Computed values

Formula	Space group	Functional	Incompressibility [GPa]
C1 Hf2 O1	P4/nmm	SevenNet-0 (machine-learned potential)	201
Al5 Ni1	I4/mcm	SevenNet-l3i5 (machine-learned potential)	98